Compound; System; Theory; Remark; Result
AlP (F-43m) with C on 1.56% of the Al sites (3.8×10²⁰ cm⁻³); periodic array of neutral dopants, at the undoped r2SCAN lattice, site symmetry -43m; DFT (r2SCAN); not checked against measurements; "average first-shell distance around carbon 2.043 Å; C offset from the regular lattice position 0.00 Å; magnetic moment per impurity atom 0.81 Bohr magnetons; average bond length of the replaced host atom before doping 2.372 Å"
C-substituted BP (F-43m, 1.56% C occupancy on the B site, 6.7×10²⁰ cm⁻³); ordered neutral dopants, r2SCAN lattice parameters of the pristine host, site symmetry -43m; DFT (r2SCAN); not checked against measurements; "average first-shell distance around carbon 1.940 Å; C offset from the regular lattice position 0.00 Å; average bond length of the replaced host atom before doping 1.964 Å"